Calculated properties

PBEsol gives ScRh3B2 (scandium rhodium boride) (P6/mmm) (+4.5% shear strain between [0001] and [1-100]) a lowest optical-branch frequency at the BZ center (negative for an imaginary mode) of -26.65 cm^-1.

PBEsol gives SrLa (P-6m2) a mean ρ0 × λ over crystal directions of 17.16 10⁻¹⁶ Ω m², a basal-plane resistivity scaling figure of merit (ρ0λ) of 20.84 10⁻¹⁶ Ω m², a ρλ figure of merit for c-axis transport of 12.67 10⁻¹⁶ Ω m², a Poisson's ratio (Voigt–Reuss–Hill average) of 0.289, an aggregate compressional wave velocity VP of 2.748 km/s and a S-wave velocity of the polycrystalline material of 1.498 km/s.

Stillinger-Weber (force field) gives zinc telluride (P6422) (remark: doubtful: it relaxed to a cell whose proportions differ from the given one's by over 8%) a lowest optical-branch frequency at the BZ center (negative for an imaginary mode) of 58.44 cm^-1.

r2SCAN gives PbZrCaSrO6 (R3) (+0.8% uniaxial strain along [1-100]) a cell volume per atom of 14.1 Å³/atom.

TASK predicts that the Mg-Ti-Ga compound MgTiGa2 (P4/mmm) (on the lattice of MgZrGa2) has an average DOS within approximately ±0.2 eV of the Fermi level of 0.369 states/eV per atom and an average electron speed at the Fermi level of 5.481 10⁵ m/s.

AM05 gives the Ba-Pd-Al compound BaPd2Al (P63/mmc) an average DOS within approximately ±0.2 eV of the Fermi level of 0.481 states/eV per atom.

PBEsol predicts that YCsSSe (R3m) has a formation enthalpy of -1.81 eV/atom.

r2SCAN+D3(BJ) predicts that Zr3S5Te (P3m1) (+3% uniaxial strain along [11-20], other dimensions held) has a ⟨dNN⟩ of 2.597 Å, a shortest Te–neighbor distance in the first coordination shell of 2.891 Å and a largest Te–ligand distance in the first coordination shell of 2.919 Å.

PBEsol predicts that Be2C3 (Pnnm) (+2.4% uniaxial strain along [010]) has a lowest optical-branch frequency at the BZ center (negative for an imaginary mode) of 249.9 cm^-1, a one-third of the trace of the high-frequency dielectric tensor of 7.577 and a static refractive index n(0) averaged over directions of 2.753.

PBEsol+D3(BJ) predicts that AgIn (P-1) (remark: doubtful: it relaxed to a cell whose proportions differ from the given one's by over 8%) has a formation enthalpy of -0.02 eV/atom.

r2SCAN+rVV10 predicts that Sc4Ga3N7 (scandium gallium nitride) (R3m) has a theoretical electronic band gap of 1.01 eV.

PBEsol predicts that manganese silicide (Pm-3m) has an average DOS within approximately ±0.2 eV of the Fermi level of 0.945 states/eV per atom, an average electron speed at the Fermi level of 4.108 10⁵ m/s, a GH of 121.0 GPa, a VRH Young's modulus of 312.3 GPa, an elastic stiffness c11 of 377.2 GPa and an elastic stiffness c12 of 183.4 GPa.

r2SCAN predicts that the Li-Nb-Ir-Tl compound LiNbIrTl (F-43m) has a cell volume per atom of 16.2 Å³/atom.

PBEsol+D3(BJ) gives silver tetrachloroaurate (C2/c) (+1% biaxial strain in the (001) plane) a theoretical electronic band gap of 0.57 eV.

LDA+SOC gives L12 Ni3Ge (Pm-3m) (-1.5% biaxial strain in the (111) plane) (remark: doubtful: the average over energy may be far from the value at the Fermi level itself, and can even change the other way) an average DOS within approximately ±0.2 eV of the Fermi level of 0.577 states/eV per atom.

HSE06 predicts that Zn3Mg2S2Se3 (R3m) (remark: doubtful: it includes the strain energy of another functional's geometry) has a formation enthalpy of -1.11 eV/atom.

r2SCAN gives Al2BiPTe4 (P2/m) a lowest optical-branch frequency at the BZ center (negative for an imaginary mode) of -172.0 cm^-1.

r2SCAN predicts that Be2Hg2SSe3 (P3m1) has a cell volume per atom of 22.1 Å³/atom.

optB86b-vdW predicts that VTiS3Se (Cm) has a net magnetization of 0.16 μB/atom.

LDA predicts that SnCGe2 (P-4m2) has a cell volume per atom of 18.7 Å³/atom.

WC predicts that ZrMn2B4 (zirconium manganese boride) (Imm2) (remark: doubtful: it includes the strain energy of another functional's geometry) has a formation energy referenced to the Immm phases of Zr3B4 and Mn3B4 of 147.8 meV per atom.

PBEsol gives Ba4AsBr4Cl (Immm) a cell volume per atom of 37.8 Å³/atom.

r2SCAN predicts that Au3In2Sn (R32) has a ρλ figure of merit for c-axis transport of 8.369 10⁻¹⁶ Ω m².

PBEsol predicts that Ni6Pt2Fe2CuMn (I4mm) has a bulk elastic modulus of 212 GPa.